MACE-MPA-0 (machine-learned potential) run on Si3CO8 (P1) finished: lowest optical phonon at the zone centre (negative if imaginary) = 95.81 cm⁻¹